DFT results

At the HSE06 level, antisite S on the Cd sublattice (S$_\text{Cd}$) in ordered CdSe$_{0.5}$S$_{0.5}$ [P-4m2] shows a transition level above valence band (-1/-2) of 1.66 eV and a transition level below conduction band (-1/-2) of 0.10 eV.